Computed values

Task: estimate the dielectric-dependent r²SCAN hybrid on r²SCAN geometries result for S_C at the Si core of the 90° Shockley partial dislocation in carborundum (space group F-43m) (Burgers vector 1/6⟨112⟩, line along ⟨110⟩, glide plane (111), core structure: glide set, with the double-period reconstruction, one defect per 12.3 Å of line) (remark: the same calculation in r2SCAN missed its lab check in Si).
Answer: E_b to the dislocation (q = +2, E_b > 0 attractive) 1.28 eV

Task: estimate the HSE06 on r²SCAN geometries result for Tl_Si at the extrinsic Frank partial in elemental silicon (space group Fd-3m) (Burgers vector 1/3⟨111⟩, line along ⟨110⟩, fault plane (111), core structure: 5/7 ring, with every atom fourfold, one defect per 15.4 Å of line) (remark: the same calculation in r2SCAN missed its lab check).
Answer: dislocation binding energy for a Fermi level 0.19 eV above the valence band maximum, positive if attractive 2.00 eV and dislocation binding energy for a Fermi level 0.8 eV above the valence band maximum, positive if attractive 1.06 eV